Q: What does ωB97M-V//ωB97X-D3(BJ) give for removal of one neutral hydrogen atom from IrH(CO)$_4$⁺ in vacuum to leave Ir(CO)$_4$⁺ (remark: not checked against measurements)?
A: The dissociation energy at 0 K is 1.81 eV.

Task: estimate the ωB97M-V//ωB97X-D3(BJ) result for the gas-phase dissociation Zn(OH)(dmap)⁻ → Zn(OH) + dmap⁻ (dmap: 1-dimethylamino-2-propoxo) (remark: not checked against measurements; the ion is at best metastable; a dipole-bound anion wouldn't show in this basis).
Answer: dissociation energy at 0 K 2.26 eV

Q: What does ωB97M-V//ωB97X-D3(BJ) give for the gas-phase dissociation BMe2Br⁺ → BMeBr + CH3⁺ (remark: not checked against measurements)?
A: The dissociation energy at 0 K is 4.26 eV.

Q: What does ωB97M-V//ωB97X-D3(BJ) give for the gas-phase dissociation of the weakly bound complex CHCl$_2$I⁻ into CCl$_2$I and H⁻ (remark: not checked against measurements)?
A: The dissociation energy at 0 K is 4.68 eV.

Task: estimate the ωB97M-V//ωB97X-D3(BJ) result for the gas-phase dissociation Au(CNMe)⁻ (in loosely held pieces) → Au⁻ + CNMe (CNMe: methyl isocyanide) (remark: not checked against measurements).
Answer: dissociation energy at 0 K 0.55 eV

Q: What does ωB97M-V//ωB97X-D3(BJ) give for AgCl⁺ → Cl⁺ + Ag (gas phase) (remark: not checked against measurements)?
A: The dissociation energy at 0 K is 6.46 eV.

Q: What does ωB97M-V//ωB97X-D3(BJ) give for the gas-phase dissociation BCl2(OSiH3)⁻ → BCl2⁻ + SiH3O (remark: not checked against measurements; the ion is at best metastable)?
A: The dissociation energy at 0 K is 4.94 eV.

Task: estimate the ωB97M-V//ωB97X-D3(BJ) result for the gas-phase dissociation WF5(NEt2)⁻ → WF5 + NEt2⁻ (remark: not checked against measurements).
Answer: dissociation energy at 0 K 4.99 eV

Q: What does ωB97M-V//ωB97X-D3(BJ) give for the gas-phase dissociation Zr(SiH3)(OMe)3⁻ → Zr(OMe)3 + SiH3⁻ (remark: not checked against measurements)?
A: The dissociation energy at 0 K is 1.35 eV.

Task: estimate the ωB97M-V//ωB97X-D3(BJ) result for the gas-phase dissociation Mo(cod)(CO)⁻ → Mo(cod)⁻ + CO (cod: 1,5-cyclooctadiene) (remark: not checked against measurements; a ground state's spin is unsure; spin-contaminated).
Answer: dissociation energy at 0 K 1.78 eV

Task: estimate the ωB97M-V//ωB97X-D3(BJ) result for removal of one neutral chlorine atom from In(SiCl$_3$)Cl$_2$⁺ in vacuum to leave In(SiCl$_3$)Cl⁺ (remark: not checked against measurements).
Answer: dissociation energy at 0 K 1.27 eV

Task: estimate the ωB97M-V//ωB97X-D3(BJ) result for the gas-phase dissociation Ti(allyl)Cl3⁺ (rearranged) → Ti(allyl)Cl2 + Cl⁺ (remark: not checked against measurements).
Answer: dissociation energy at 0 K 7.84 eV